Calculated properties

[r2SCAN with HSE06's shift] amorphous (Ti0.73Ge0.18Si0.09)O2 (remark: a learned potential made the glass): theoretical optical gap E_opt from Tauc extrapolation = 4.12 eV, refractive index (633 nm) = 2.180
[r2SCAN] amorphous Ta-Al-Zr-Hf-O (cation ratio Ta:Al:Zr:Hf = 43:23:18:16) (remark: a learned potential made the glass): static dielectric constant = 17.3
[r2SCAN+rVV10] amorphous Al-Si-Ti-O (cation ratio Al:Si:Ti = 58:34:8) (remark: a learned potential made the glass): density (d) = 2.920 g/cm3, Young's modulus of elasticity = 111 GPa, mean cation coordination number = 4.37, mean bond length = 1.760 Å, E_form = -3.10 eV atom⁻¹
[r2SCAN+rVV10] amorphous La-Hf-Ta-Y-O (cation ratio La:Hf:Ta:Y = 72:11:10:7) (remark: a learned potential made the glass): density (d) = 6.787 g/cm3, Young's modulus of elasticity = 90.8 GPa, mean cation coordination number = 6.54, mean bond length = 2.382 Å, E_form = -3.67 eV atom⁻¹
[r2SCAN] amorphous Hf-Sc-O (cation ratio Hf:Sc = 66:34) (remark: a learned potential made the glass): static dielectric constant = 18.7
[r2SCAN] amorphous Hf30.4Mg7.8Al2.9O30.6N28.3 (remark: a learned potential made the glass): static dielectric constant = 20.9
[r2SCAN] amorphous Fe60B28Ni12 (remark: a learned potential made the glass): density (d) = 7.339 g/cm3, average number of nearest neighbors per atom = 11.9, mean bond length = 2.407 Å, E_form = -0.0272 eV atom⁻¹
[r2SCAN with HSE06's shift] amorphous germanium-silicon-antimony-tellurium (6 at.% Ge, 36 at.% Si, 6 at.% Sb and 52 at.% Te) (remark: a learned potential made the glass): refractive index (1550 nm) = 3.500